Calculated properties

ZrTi3Nb2N6 (P4/mmm), +4.5% uniaxial strain along [100]
functional: PET-MAD-S 1.6 (machine-learned potential)
cell volume per atom: 10.6 Å^3/atom

RbDyPdO3 (Imm2)
functional: DFT-PBEsol
max. atomic spin moment ms: 4.786 μB
near-Fermi-level density of states (DOS, window half-width ≈ 0.2 eV): 1.239 states/eV per atom
spin polarisation of the electronic states near the Fermi level: -99.34 %